boron dopant replacing silicon at film site 8, next to 7 Ti and 1 Si atoms, in sample 1 of an amorphous Ti0.50Si0.50 contact to silicon | HSE06 + SOC | dopant segregation energy referenced to the bulk -0.94 eV | electron Schottky barrier shift ΔφBn 0.076 eV